According to r²SCAN+rVV10, wurtzite AlN with Sc on an Al site and O on an N site, paired, at the 180° domain wall on (10-10) (the zigzag inversion boundary IDB*, charge +1, defect at (0.333, 0.667, 0) and (0.333, 0.667, -0.5) of the non-polar parent's cell, one defect per 93 Å² of wall) has a minimum O bond length in the lower-energy domain of 1.92 Å and a Bader charge on O in the energetically favored domain of -1.72 e.